Relaxed structures from a DFT study of an O vacancy holding one H in amorphous In-W oxide (In:W = 5:1)

They can include metastable forms and reference structures, such as a clean host or a free molecule. Learned potentials proposed many of the starting structures, and made any amorphous part.

A periodic cell (HIn50O104W10, charge -1), relaxed in r2SCAN:
165
Lattice="13.1623 0 0 0 13.1623 0 0 0 13.1623" pbc="T T T"
O 6.071 3.715 0.13
O 1.702 7.24 0.12
O 8.836 9.171 0.11
O 0.978 10.087 0.099
W 11.758 1.268 0.244
O 3.312 12.073 0.519
In 9.493 7.322 0.636
O 11.194 6.044 0.708
In 4.563 2.417 0.854
O 8.32 12.005 0.93
O 3.281 4.346 1.075
W 12.365 9.765 1.066
In 7.314 10.102 1.062
O 6.179 0.809 1.217
O 2.128 1.788 1.289
O 8.079 5.846 1.256
W 5.364 6.722 1.285
O 6.565 8.006 1.373
In 1.178 3.778 1.453
O 12.472 2.67 1.587
O 11.022 0.605 1.898
O 3.893 7.438 1.902
O 10.843 10.324 1.855
In 2.082 11.127 1.936
In 4.978 12.405 1.858
O 12.906 8.387 2.113
In 1.786 7.529 2.232
O 5.623 10.484 2.224
O 0.056 11.178 2.304
O 7.616 3.118 2.374
O 5.611 5.325 2.43
O 0.689 5.782 2.517
In 9.604 12.181 2.48
W 8.234 4.749 2.658
In 11.697 6.175 2.722
O 10.158 7.58 2.806
O 4.472 2.228 2.928
O 2.313 9.367 3.013
O 9.964 4.522 3.069
O 3.247 12.528 3.131
O 8.314 10.294 3.156
In 2.348 1.323 3.331
In 6.984 1.319 3.28
In 3.929 4.21 3.297
In 12.063 1.762 3.376
O 1.831 3.436 3.483
O 8.815 0.417 3.82
In 10.104 9.365 3.847
O 5.953 12.728 3.876
O 0.422 0.582 4.087
O 7.579 5.473 4.132
In 6.496 10.644 4.126
O 3.069 5.967 4.201
O 10.658 11.538 4.233
O 12.151 5.056 4.424
In 12.756 11.463 4.407
In 1.059 5.142 4.62
O 6.642 2.383 5.038
In 2.757 9.702 4.98
O 11.042 2.089 5.083
O 12.304 9.372 5.124
O 1.559 11.5 5.143
In 4.288 12.772 5.191
In 10.621 4.135 5.348
O 0.856 7.239 5.255
O 4.195 8.083 5.251
O 4.587 10.687 5.264
O 2.906 1.125 5.393
O 4.45 4.282 5.447
In 10.117 0.176 5.538
In 6.761 4.346 5.744
W 4.13 6.388 5.776
O 9.501 8.853 5.785
O 7.089 9.863 6.028
O 8.828 4.196 6.207
In 1.072 0.093 6.253
O 1.435 4.045 6.316
O 5.836 6.186 6.318
O 12.07 12.64 6.29
W 13.105 8.303 6.396
In 3.178 2.902 6.732
O 1.673 9.26 6.687
In 6.804 1.449 6.846
O 11.826 7.125 6.85
O 5.771 12.621 6.785
O 8.623 0.492 6.916
O 3.111 6.419 7.206
W 8.598 9.547 7.16
In 5.436 10.478 7.27
O 4.702 1.63 7.428
O 11.303 4.144 7.399
O 1.421 1.678 7.616
In 0.024 3.285 7.663
O 9.755 10.831 7.667
O 3.608 12.014 7.673
O 6.951 3.486 7.78
O 12.516 9.74 7.847
In 9.108 3.808 8.226
O 0.929 12.143 8.155
O 8.446 8.207 8.278
In 2.248 10.445 8.343
In 11.896 11.767 8.339
O 0.58 7.71 8.351
O 7.271 10.706 8.422
O 4.146 9.395 8.462
W 4.794 0.047 8.566
O 3.656 4.008 8.552
In 11.627 5.898 8.694
In 8.465 12.58 8.749
O 10.434 0.007 8.85
O 6.553 0.588 8.903
In 5.681 4.567 9.024
O 0.437 4.944 8.953
In 2.352 5.701 9.077
O 9.527 5.654 9.117
O 5.926 6.567 9.234
In 1.161 0.651 9.544
O 3.472 0.878 9.509
O 12.691 2.347 9.467
O 11.216 7.822 9.585
W 12.737 8.757 9.559
O 5.082 11.868 9.916
O 9.732 2.931 9.993
In 7.887 6.964 10.032
In 4.754 8.127 10.083
O 1.269 9.89 10.119
O 11.877 10.296 10.244
In 11.037 1.323 10.309
O 12.582 12.925 10.329
O 3.001 7.064 10.55
In 3.556 2.694 10.625
O 7.52 4.743 10.571
In 6.91 10.623 10.606
O 5.463 3.42 10.711
O 6.671 8.62 10.751
O 8.214 12.194 10.809
O 2.466 4.469 10.874
O 11.86 5.273 10.913
In 0.283 3.739 10.957
O 1.576 1.991 11.15
O 0.226 7.788 11.058
In 9.849 4.814 11.187
In 9.755 9.385 11.294
O 2.054 12.309 11.253
O 7.3 1.679 11.618
O 3.915 9.466 11.608
In 0.095 11.415 11.578
O 9.236 6.818 11.696
In 2.037 8.69 11.776
In 4.023 11.504 11.755
W 7.114 3.429 11.886
O 11.994 2.618 12.21
O 4.068 1.428 12.296
O 10.415 0.599 12.43
In 2.871 5.619 12.525
In 12.675 6.487 12.533
O 6.071 11.376 12.534
O 8.738 3.774 12.64
In 7.442 13.067 12.615
In 2.137 0.669 12.732
O 4.931 6.329 12.743
O 0.736 4.757 12.822
O 11.648 8.703 12.93
H 11.925 11.152 12.91
O 0 0.198 13.143

A periodic cell (HIn50O104W10, charge -1), relaxed in HSE06:
165
Lattice="13.1623 0 0 0 13.1623 0 0 0 13.1623" pbc="T T T"
O 6.09 3.714 0.099
O 1.707 7.243 0.1
O 8.799 9.141 0.114
O 0.976 10.091 0.107
W 11.761 1.291 0.226
O 3.306 12.074 0.54
In 9.496 7.307 0.595
O 11.222 6.092 0.714
In 4.594 2.448 0.875
O 8.317 11.989 0.922
O 3.267 4.338 1.084
W 12.374 9.787 1.052
In 7.317 10.087 1.087
O 6.175 0.811 1.248
O 2.067 1.785 1.309
O 8.117 5.834 1.276
W 5.322 6.723 1.321
O 6.526 7.989 1.412
In 1.166 3.778 1.463
O 12.453 2.675 1.592
O 10.855 10.362 1.824
O 11.013 0.608 1.864
O 3.857 7.425 1.947
In 4.973 12.416 1.86
In 2.074 11.156 1.969
O 12.904 8.433 2.12
In 1.753 7.576 2.193
O 5.635 10.507 2.223
O 0.061 11.201 2.317
O 7.65 3.103 2.372
O 5.581 5.321 2.434
O 0.691 5.826 2.537
In 9.627 12.171 2.45
W 8.264 4.729 2.656
In 11.704 6.208 2.73
O 10.172 7.602 2.795
O 4.433 2.253 2.926
O 2.315 9.385 3.017
O 9.982 4.519 3.073
O 3.253 12.558 3.131
O 8.299 10.294 3.152
In 2.341 1.35 3.339
In 7.026 1.3 3.281
In 3.909 4.216 3.324
In 12.054 1.728 3.353
O 1.818 3.466 3.485
O 8.835 0.382 3.8
In 10.068 9.364 3.833
O 5.962 12.731 3.878
O 0.431 0.621 4.1
O 7.583 5.435 4.115
In 6.489 10.657 4.122
O 10.658 11.513 4.22
O 3.081 5.948 4.26
O 12.145 5.097 4.434
In 12.745 11.422 4.416
In 1.051 5.16 4.634
O 11.018 2.078 5.039
O 6.681 2.358 5.04
In 2.747 9.701 4.984
O 1.54 11.504 5.128
O 12.325 9.365 5.158
In 4.289 12.782 5.161
In 10.649 4.12 5.35
O 0.865 7.235 5.318
O 4.178 8.075 5.303
O 4.565 10.699 5.251
O 2.914 1.125 5.395
In 10.112 0.165 5.523
O 4.468 4.263 5.468
In 6.781 4.325 5.738
W 4.145 6.379 5.801
O 9.463 8.861 5.771
O 7.061 9.863 6.012
In 1.062 0.098 6.231
O 8.855 4.193 6.202
O 1.45 4.043 6.315
O 5.858 6.174 6.289
O 12.059 12.637 6.277
W 13.113 8.307 6.43
In 3.189 2.901 6.738
O 1.676 9.283 6.694
In 6.811 1.425 6.846
O 5.733 12.628 6.773
O 8.62 0.448 6.905
O 11.839 7.141 6.882
W 8.562 9.534 7.147
O 3.163 6.391 7.246
In 5.412 10.478 7.243
O 4.712 1.63 7.442
O 11.34 4.15 7.388
O 1.407 1.675 7.599
In 0.054 3.308 7.677
O 9.71 10.802 7.662
O 3.618 12 7.712
O 6.967 3.475 7.763
O 12.511 9.757 7.863
O 0.943 12.155 8.14
In 9.111 3.824 8.213
O 8.415 8.2 8.261
In 11.925 11.777 8.325
O 0.583 7.756 8.368
In 2.244 10.439 8.351
O 7.234 10.696 8.397
O 4.153 9.403 8.462
W 4.787 0.047 8.559
O 3.673 3.991 8.571
In 11.633 5.894 8.694
In 8.47 12.538 8.738
O 6.553 0.543 8.884
O 10.434 13.124 8.866
In 5.704 4.532 9.03
O 0.46 4.958 8.969
O 9.54 5.65 9.108
In 2.385 5.671 9.1
O 5.939 6.526 9.277
In 1.174 0.664 9.527
O 3.481 0.889 9.502
O 12.705 2.361 9.469
O 11.233 7.82 9.575
W 12.723 8.771 9.571
O 9.761 2.92 9.947
O 5.052 11.897 9.945
In 7.892 6.971 10.038
In 4.753 8.114 10.057
O 1.274 9.9 10.125
O 11.9 10.311 10.242
In 11.055 1.316 10.272
O 12.609 12.932 10.304
O 7.534 4.673 10.54
O 3.01 7.063 10.534
In 3.568 2.689 10.64
In 6.807 10.646 10.567
O 5.487 3.362 10.693
O 6.66 8.641 10.704
O 8.193 12.134 10.793
O 2.488 4.463 10.902
O 11.858 5.26 10.909
In 0.294 3.735 10.963
O 1.587 1.99 11.134
O 0.213 7.806 11.067
In 9.846 4.787 11.155
In 9.705 9.538 11.307
O 2.058 12.325 11.287
O 7.31 1.641 11.642
O 3.902 9.466 11.582
In 0.114 11.429 11.566
O 9.187 6.739 11.697
In 2.039 8.678 11.756
In 3.994 11.492 11.779
W 7.13 3.391 11.87
O 12.011 2.642 12.22
O 4.045 1.475 12.342
O 10.447 0.621 12.39
In 12.675 6.473 12.51
O 6.044 11.382 12.526
O 8.747 3.738 12.607
In 2.861 5.606 12.553
In 7.437 13.023 12.601
In 2.135 0.695 12.745
O 0.735 4.759 12.829
O 4.897 6.337 12.787
O 11.661 8.738 12.942
H 11.945 11.187 12.891
O 13.156 0.232 13.129

A periodic cell (HIn50O104W10, charge +1), relaxed in r2SCAN:
165
Lattice="13.1623 0 0 0 13.1623 0 0 0 13.1623" pbc="T T T"
O 13.083 0.127 0.021
O 6.06 3.611 0.036
O 0.743 10.145 0.072
O 1.716 7.285 0.168
W 11.74 1.287 0.275
In 9.546 7.469 0.456
O 3.271 12.015 0.586
O 11.131 5.982 0.663
In 4.524 2.41 0.828
O 8.588 11.987 0.761
O 3.29 4.354 1.029
In 7.32 10.094 1.044
W 5.451 6.747 1.148
O 6.223 0.752 1.237
O 8.144 5.918 1.235
O 6.662 8.041 1.157
W 12.425 9.642 1.242
O 2.144 1.789 1.295
In 1.188 3.801 1.43
O 12.493 2.67 1.581
O 4.007 7.479 1.796
O 10.996 0.643 1.935
O 10.879 10.357 1.881
In 4.966 12.388 1.885
In 2.097 11.168 2.103
O 5.673 10.485 2.248
O 5.677 5.338 2.282
In 1.922 7.439 2.327
O 12.984 8.383 2.346
O 7.585 3.176 2.371
O 0.079 11.157 2.391
O 0.669 5.764 2.464
W 8.17 4.829 2.645
In 9.561 12.245 2.573
In 11.622 6.125 2.672
O 10.18 7.662 2.684
O 4.539 2.264 2.899
O 2.403 9.341 3.021
O 9.891 4.594 3.12
O 8.328 10.358 3.126
In 3.964 4.271 3.217
O 3.28 12.578 3.187
In 6.917 1.406 3.312
In 2.387 1.376 3.357
In 12.097 1.791 3.395
O 1.881 3.462 3.451
In 10.095 9.366 3.845
O 8.749 0.469 3.861
O 5.968 12.743 3.881
O 0.463 0.617 4.108
O 7.488 5.545 4.122
O 3.059 6.04 4.088
In 6.513 10.665 4.159
O 10.635 11.575 4.282
O 12.151 5.025 4.371
In 12.739 11.49 4.458
In 1.059 5.14 4.58
In 2.8 9.682 5.002
O 11.038 2.102 5.079
O 6.584 2.4 5.1
O 12.267 9.37 5.091
O 1.569 11.49 5.142
O 0.867 7.271 5.161
O 4.255 8.075 5.215
In 4.336 12.792 5.22
In 10.61 4.153 5.333
O 4.608 10.702 5.308
O 2.965 1.155 5.414
O 4.42 4.337 5.359
In 10.098 0.225 5.558
In 6.771 4.378 5.751
W 4.127 6.384 5.751
O 9.487 8.815 5.785
O 7.109 9.905 6.074
In 1.119 0.111 6.248
O 8.827 4.24 6.207
O 1.429 4.03 6.271
W 13.111 8.31 6.318
O 12.082 12.674 6.303
O 5.788 6.161 6.41
In 3.197 2.923 6.723
O 1.692 9.223 6.685
O 11.89 7.109 6.825
O 5.792 12.638 6.825
In 6.835 1.463 6.899
O 8.654 0.515 6.984
O 3.043 6.441 7.127
W 8.623 9.53 7.174
In 5.446 10.487 7.323
O 11.306 4.124 7.386
O 4.722 1.638 7.522
O 1.458 1.679 7.624
In 0.039 3.276 7.639
O 9.792 10.801 7.662
O 3.648 12.003 7.749
O 6.957 3.49 7.78
O 12.6 9.693 7.803
O 0.951 12.139 8.135
In 9.09 3.816 8.226
O 8.478 8.234 8.344
In 2.232 10.443 8.349
In 11.921 11.777 8.283
O 0.674 7.605 8.369
O 3.674 4.063 8.477
O 4.128 9.399 8.5
O 7.293 10.711 8.501
W 4.813 0.06 8.607
In 11.601 5.833 8.695
In 8.456 12.544 8.805
O 10.403 13.086 8.948
O 6.6 0.536 8.972
In 5.676 4.552 9.038
O 0.449 4.92 8.952
In 2.369 5.689 9.045
O 9.514 5.644 9.133
O 5.916 6.552 9.308
O 12.72 2.33 9.451
O 11.258 7.806 9.496
W 12.824 8.634 9.46
In 1.182 0.638 9.556
O 3.46 0.833 9.56
O 9.738 2.926 9.983
O 5.11 11.881 10.008
In 7.886 6.968 10.073
In 4.731 8.109 10.124
O 1.075 9.941 10.113
H 10.763 9.996 10.112
O 11.684 10.285 10.052
In 11.054 1.347 10.282
O 12.577 12.912 10.276
O 5.491 3.246 10.616
O 7.499 4.66 10.55
O 2.933 7.086 10.55
In 3.561 2.636 10.695
In 6.838 10.611 10.666
O 2.526 4.446 10.849
O 6.655 8.623 10.78
In 0.303 3.738 10.931
O 11.857 5.253 10.903
O 8.423 11.918 11.002
O 0.174 7.816 11.089
O 1.568 1.974 11.195
In 9.85 4.781 11.218
O 1.969 12.27 11.309
O 7.378 1.564 11.52
O 3.83 9.505 11.581
In 13.064 11.454 11.635
O 9.149 6.707 11.708
W 7.141 3.325 11.821
In 1.967 8.723 11.803
In 3.965 11.544 11.784
O 11.996 2.583 12.193
O 4.065 1.299 12.331
O 10.4 0.57 12.464
In 2.856 5.659 12.485
In 12.651 6.46 12.547
In 10.047 11.152 12.467
O 8.733 3.674 12.623
O 4.951 6.32 12.638
O 6.057 11.381 12.608
In 7.328 13.095 12.696
In 2.08 0.625 12.774
O 0.76 4.77 12.78
O 8.88 9.396 13.06
O 11.699 8.557 13.151

A periodic cell (HIn50O104W10, charge +1), relaxed in HSE06:
165
Lattice="13.1623 0 0 0 13.1623 0 0 0 13.1623" pbc="T T T"
O 6.072 3.621 0.04
O 0.669 10.165 0.008
O 1.728 7.303 0.141
W 11.749 1.293 0.251
In 9.544 7.452 0.445
O 3.254 12.01 0.61
O 11.152 6.019 0.677
In 4.514 2.464 0.842
O 8.568 11.975 0.753
O 3.268 4.356 1.046
In 7.299 10.073 1.063
W 5.394 6.748 1.214
O 6.608 8.024 1.237
W 12.398 9.666 1.197
O 6.221 0.747 1.254
O 2.091 1.791 1.303
O 8.174 5.913 1.261
In 1.17 3.806 1.441
O 12.475 2.664 1.583
O 11.005 0.621 1.9
O 3.957 7.462 1.875
O 10.87 10.375 1.861
In 4.955 12.405 1.886
In 2.085 11.218 2.169
O 5.643 5.336 2.316
In 1.865 7.497 2.274
O 12.981 8.42 2.295
O 5.674 10.517 2.253
O 7.62 3.161 2.368
O 0.071 11.16 2.377
O 0.681 5.8 2.489
In 9.581 12.223 2.542
W 8.217 4.804 2.64
In 11.631 6.146 2.684
O 10.199 7.672 2.693
O 4.499 2.285 2.893
O 2.384 9.364 3.029
O 9.928 4.577 3.108
O 8.312 10.359 3.122
O 3.289 12.617 3.19
In 6.964 1.387 3.306
In 3.948 4.269 3.267
In 2.381 1.405 3.359
In 12.086 1.743 3.367
O 1.865 3.486 3.454
O 8.775 0.436 3.831
In 10.055 9.361 3.838
O 5.973 12.756 3.887
O 0.474 0.644 4.107
O 7.525 5.5 4.107
O 3.08 6.005 4.176
In 6.511 10.69 4.156
O 10.633 11.55 4.266
O 12.15 5.072 4.392
In 12.721 11.438 4.457
In 1.056 5.153 4.6
O 11.026 2.085 5.038
In 2.799 9.676 5.006
O 6.633 2.376 5.093
O 12.281 9.356 5.113
O 1.546 11.487 5.102
O 0.874 7.266 5.212
In 4.344 12.811 5.209
In 10.642 4.132 5.334
O 4.232 8.069 5.28
O 4.59 10.719 5.295
O 2.965 1.151 5.414
O 4.447 4.303 5.406
In 10.093 0.213 5.538
In 6.795 4.354 5.741
W 4.145 6.373 5.782
O 9.456 8.833 5.777
O 7.098 9.922 6.059
In 1.104 0.109 6.215
O 8.856 4.209 6.198
O 1.452 4.034 6.281
W 13.116 8.309 6.341
O 12.069 12.658 6.281
O 5.828 6.153 6.358
In 3.21 2.914 6.734
O 1.685 9.249 6.685
O 11.892 7.127 6.847
O 5.769 12.637 6.824
In 6.843 1.446 6.897
O 8.647 0.465 6.961
O 3.114 6.403 7.189
W 8.599 9.529 7.17
In 5.44 10.489 7.296
O 11.344 4.138 7.375
O 4.738 1.628 7.518
O 1.436 1.671 7.599
In 0.069 3.3 7.654
O 9.773 10.769 7.678
O 6.973 3.483 7.768
O 12.595 9.704 7.818
O 3.659 11.998 7.776
O 0.959 12.146 8.113
In 9.097 3.83 8.212
O 8.444 8.222 8.314
In 2.241 10.447 8.339
In 11.935 11.782 8.265
O 0.67 7.627 8.355
O 3.687 4.018 8.521
O 4.141 9.409 8.482
O 7.278 10.706 8.48
W 4.816 0.053 8.606
In 11.606 5.837 8.693
In 8.46 12.52 8.797
O 6.604 0.509 8.955
In 5.699 4.523 9.042
O 0.467 4.934 8.974
O 10.405 13.055 8.953
O 9.523 5.647 9.117
In 2.4 5.651 9.076
O 5.922 6.52 9.323
In 1.191 0.654 9.526
O 3.478 0.851 9.545
O 12.727 2.347 9.45
O 11.282 7.815 9.501
W 12.837 8.64 9.456
O 9.762 2.923 9.942
O 5.093 11.907 10.031
In 7.876 6.977 10.065
In 4.731 8.105 10.079
O 1.12 9.915 10.085
O 11.761 10.299 10.08
In 11.065 1.345 10.245
H 10.842 10.054 10.223
O 12.599 12.925 10.247
O 7.513 4.624 10.533
O 2.957 7.075 10.533
O 5.499 3.25 10.636
In 6.795 10.624 10.649
In 3.57 2.642 10.692
O 6.64 8.638 10.731
In 0.311 3.736 10.94
O 2.53 4.442 10.887
O 11.842 5.24 10.898
O 8.377 11.91 10.99
O 0.175 7.816 11.084
O 1.581 1.969 11.164
In 9.829 4.776 11.176
O 1.983 12.281 11.325
O 7.367 1.562 11.561
O 3.826 9.499 11.555
In 13.09 11.483 11.604
O 9.132 6.694 11.692
W 7.14 3.318 11.828
In 1.981 8.699 11.76
In 3.946 11.52 11.808
O 12.049 2.589 12.203
O 10.41 0.629 12.433
O 4.043 1.359 12.365
In 2.843 5.651 12.513
In 12.627 6.452 12.514
In 9.999 11.122 12.46
O 8.733 3.678 12.597
O 6.032 11.377 12.606
O 4.91 6.332 12.708
In 7.299 13.076 12.703
In 2.081 0.648 12.771
O 0.748 4.787 12.793
O 13.075 0.127 13.149
O 11.661 8.572 13.142
O 8.838 9.361 13.094

A periodic cell (HIn50O104W10, charge +1), relaxed in r2SCAN:
165
Lattice="13.1623 0 0 0 13.1623 0 0 0 13.1623" pbc="T T T"
O 6.03 3.616 0.046
O 11.653 8.512 0.003
O 1.677 7.28 0.106
O 0.023 0.187 0.193
W 11.887 1.362 0.49
In 9.594 7.435 0.465
O 3.247 11.986 0.609
O 8.617 12.028 0.645
O 11.156 5.913 0.67
In 4.526 2.387 0.843
In 7.338 10.099 1.007
O 3.309 4.442 1.103
W 5.418 6.761 1.086
O 6.604 8.056 1.067
W 12.406 9.663 1.2
O 6.188 0.766 1.253
O 2.234 1.847 1.274
O 8.175 5.971 1.295
In 1.254 3.85 1.423
O 10.901 0.529 1.749
O 12.534 2.675 1.683
O 3.972 7.45 1.772
O 10.861 10.348 1.857
In 4.974 12.35 1.872
O 5.749 5.368 2.23
O 5.696 10.461 2.232
In 2.075 11.213 2.186
In 1.882 7.5 2.251
O 13.017 8.427 2.304
O 7.576 3.219 2.414
O 0.055 11.162 2.381
O 0.673 5.808 2.502
In 9.556 12.186 2.515
W 8.103 4.891 2.707
In 11.626 6.056 2.676
O 10.262 7.64 2.719
O 4.486 2.34 2.93
O 2.434 9.349 3.014
O 8.345 10.325 3.079
In 4.092 4.357 3.208
O 9.82 4.711 3.248
O 3.32 12.603 3.188
In 6.978 1.386 3.31
In 2.453 1.385 3.355
O 1.538 3.353 3.487
O 8.777 0.441 3.806
In 12.655 2.437 3.804
In 10.147 9.363 3.861
O 5.994 12.729 3.864
O 0.521 0.682 4.149
O 3.076 5.996 4.104
In 6.537 10.647 4.138
O 7.369 5.58 4.177
O 12.222 4.654 4.251
O 10.621 11.557 4.255
In 12.709 11.486 4.459
In 1.092 5.224 4.623
In 2.778 9.648 5.015
O 11.072 2.151 5.066
O 6.631 2.38 5.099
O 12.248 9.374 5.108
O 1.569 11.482 5.064
O 0.837 7.267 5.206
O 4.263 8.04 5.234
In 4.367 12.774 5.216
O 4.598 10.677 5.276
O 3.012 1.15 5.417
In 10.546 4.166 5.369
O 4.458 4.334 5.359
In 10.153 0.271 5.467
In 6.749 4.352 5.804
W 4.126 6.363 5.8
O 9.484 8.816 5.779
O 7.097 9.87 6.039
In 1.136 0.08 6.238
O 1.426 3.99 6.239
O 8.795 4.355 6.267
O 12.091 12.678 6.277
W 13.05 8.301 6.385
O 5.747 6.126 6.535
In 3.2 2.88 6.745
O 1.657 9.239 6.69
O 11.808 7.066 6.764
O 5.804 12.61 6.812
O 8.709 0.51 6.942
In 6.866 1.417 6.894
O 2.977 6.436 7.121
W 8.608 9.528 7.161
In 5.434 10.447 7.287
O 11.307 4.143 7.382
O 4.751 1.613 7.518
O 1.462 1.673 7.607
In 0.031 3.275 7.641
O 9.746 10.831 7.643
O 3.658 11.971 7.737
O 6.961 3.44 7.801
O 12.466 9.726 7.763
O 0.94 12.134 8.14
In 9.082 3.814 8.259
O 0.472 7.712 8.342
O 8.45 8.223 8.318
In 11.89 11.776 8.278
In 2.238 10.407 8.355
O 3.688 4.059 8.459
O 4.151 9.36 8.497
O 7.268 10.695 8.457
W 4.825 0.028 8.6
In 11.616 5.861 8.693
In 8.505 12.517 8.767
O 0.446 4.928 8.933
O 6.616 0.485 8.96
In 5.691 4.538 9.048
In 2.365 5.657 9.04
O 10.436 13.107 8.986
O 9.521 5.635 9.155
O 5.947 6.528 9.343
O 12.732 2.335 9.445
In 1.187 0.65 9.538
O 3.471 0.824 9.536
O 11.111 7.799 9.478
W 12.592 8.753 9.522
O 9.748 2.925 9.994
O 5.089 11.863 10.02
In 7.932 6.972 10.072
In 4.758 8.079 10.127
O 1.185 9.9 10.098
O 11.781 10.349 10.076
In 11.074 1.358 10.352
O 12.619 12.983 10.371
O 2.936 7.049 10.521
O 5.486 3.244 10.629
O 7.505 4.632 10.556
In 6.815 10.6 10.601
In 3.575 2.604 10.703
O 2.52 4.414 10.847
O 6.683 8.614 10.781
In 0.296 3.7 10.946
O 11.874 5.229 10.91
O 8.383 11.909 10.953
O 0.084 7.841 11.056
O 1.592 1.955 11.203
In 9.863 4.75 11.224
O 2.025 12.264 11.296
O 7.386 1.567 11.539
In 0.022 11.382 11.481
O 3.858 9.421 11.622
O 9.165 6.668 11.727
In 1.955 8.67 11.689
W 7.138 3.326 11.843
In 3.948 11.46 11.801
O 11.995 2.496 12.194
In 10.062 10.915 12.236
O 4.102 1.272 12.335
O 10.388 0.768 12.447
In 2.846 5.66 12.451
In 12.643 6.465 12.529
O 4.926 6.317 12.579
O 6.024 11.34 12.612
O 8.713 3.693 12.657
In 7.22 13.067 12.653
In 2.114 0.604 12.778
O 0.762 4.756 12.789
H 9.794 0.149 12.901
O 8.861 9.324 13.049
O 0.662 10.161 13.159

A periodic cell (HIn50O104W10, charge +1), relaxed in HSE06:
165
Lattice="13.1623 0 0 0 13.1623 0 0 0 13.1623" pbc="T T T"
O 6.041 3.616 0.056
O 1.695 7.294 0.075
O 0.019 0.216 0.185
W 11.884 1.375 0.467
In 9.588 7.414 0.453
O 3.23 11.982 0.636
O 11.174 5.944 0.681
O 8.567 11.996 0.663
In 4.518 2.419 0.861
In 7.325 10.084 1.03
O 3.3 4.445 1.121
W 5.379 6.756 1.144
O 6.551 8.048 1.135
W 12.38 9.687 1.164
O 6.176 0.764 1.274
O 2.21 1.856 1.283
O 8.187 5.973 1.325
In 1.25 3.855 1.429
O 10.868 0.533 1.68
O 12.521 2.668 1.679
O 3.934 7.418 1.841
O 10.849 10.358 1.842
In 4.959 12.361 1.88
In 1.839 7.552 2.2
O 5.698 10.491 2.241
O 5.741 5.364 2.262
O 13.016 8.464 2.259
In 2.055 11.258 2.251
O 7.602 3.212 2.428
O 0.042 11.165 2.379
O 0.68 5.849 2.525
In 9.573 12.171 2.489
W 8.129 4.878 2.715
In 11.636 6.07 2.683
O 10.282 7.641 2.737
O 4.45 2.366 2.932
O 2.418 9.369 3.015
O 8.33 10.32 3.085
In 4.094 4.363 3.245
O 9.836 4.704 3.247
O 3.324 12.64 3.195
In 7.02 1.369 3.313
In 2.448 1.417 3.365
O 1.516 3.376 3.481
O 8.805 0.417 3.783
In 12.645 2.447 3.788
In 10.103 9.353 3.854
O 6.002 12.737 3.875
In 6.535 10.665 4.139
O 0.54 0.734 4.159
O 7.4 5.549 4.181
O 3.095 5.957 4.179
O 10.614 11.53 4.239
O 12.223 4.66 4.252
In 12.686 11.416 4.468
In 1.093 5.225 4.633
O 11.068 2.142 5.042
In 2.781 9.645 5.009
O 1.543 11.482 5.022
O 6.67 2.359 5.1
O 12.258 9.348 5.129
In 4.376 12.792 5.208
O 0.837 7.244 5.264
O 4.243 8.03 5.273
O 4.58 10.695 5.271
O 3.019 1.149 5.422
In 10.565 4.148 5.378
O 4.494 4.316 5.397
In 10.153 0.262 5.452
In 6.765 4.333 5.804
W 4.146 6.354 5.827
O 9.451 8.832 5.774
O 7.081 9.88 6.03
In 1.116 0.084 6.203
O 1.456 4.002 6.253
O 8.814 4.313 6.268
O 12.08 12.657 6.251
W 13.056 8.295 6.407
O 5.784 6.132 6.503
O 1.655 9.263 6.676
In 3.212 2.87 6.757
O 11.813 7.084 6.797
O 5.78 12.61 6.816
O 8.701 0.466 6.922
In 6.872 1.402 6.897
O 3.042 6.412 7.175
W 8.583 9.527 7.159
In 5.427 10.453 7.268
O 11.347 4.162 7.371
O 4.764 1.606 7.519
O 1.44 1.67 7.582
In 0.061 3.304 7.652
O 9.727 10.803 7.653
O 6.968 3.436 7.798
O 12.469 9.734 7.773
O 3.665 11.971 7.766
O 0.945 12.144 8.115
In 9.073 3.828 8.26
O 0.487 7.744 8.345
O 8.43 8.218 8.3
In 2.239 10.412 8.335
In 11.903 11.777 8.26
O 7.255 10.693 8.439
O 3.7 4.025 8.494
O 4.156 9.37 8.476
W 4.825 0.024 8.601
In 11.616 5.858 8.699
In 8.511 12.5 8.762
O 6.618 0.465 8.944
O 0.46 4.944 8.955
O 10.445 13.086 8.975
In 5.706 4.51 9.062
In 2.39 5.62 9.064
O 9.525 5.638 9.147
O 12.748 2.353 9.444
O 5.956 6.496 9.365
In 1.195 0.671 9.508
O 3.484 0.843 9.523
O 11.139 7.802 9.476
W 12.602 8.762 9.52
O 9.782 2.926 9.956
O 5.075 11.889 10.037
In 7.926 6.979 10.065
In 4.766 8.08 10.078
O 1.21 9.895 10.079
O 11.822 10.354 10.079
In 11.094 1.354 10.313
O 12.647 12.987 10.345
O 7.52 4.581 10.54
O 2.97 7.032 10.504
In 6.782 10.619 10.585
In 3.577 2.603 10.711
O 5.484 3.251 10.659
O 6.673 8.634 10.726
O 2.522 4.408 10.881
O 11.863 5.221 10.912
O 8.345 11.906 10.938
In 0.299 3.699 10.96
O 0.089 7.847 11.053
O 1.598 1.948 11.184
In 9.848 4.739 11.198
O 2.05 12.273 11.316
In 0.074 11.389 11.429
O 7.37 1.558 11.582
In 1.979 8.634 11.634
O 3.853 9.42 11.583
O 9.145 6.648 11.716
In 3.939 11.442 11.829
W 7.135 3.313 11.855
O 12.012 2.517 12.197
In 10.025 10.873 12.236
O 10.415 0.802 12.382
O 4.081 1.319 12.367
In 2.846 5.65 12.475
In 12.629 6.464 12.507
O 8.711 3.688 12.639
O 4.901 6.322 12.642
O 6.002 11.342 12.606
In 7.206 13.049 12.673
H 9.837 0.141 12.78
In 2.115 0.62 12.783
O 0.756 4.771 12.803
O 8.824 9.286 13.079
O 0.59 10.198 13.118
O 11.63 8.522 13.16
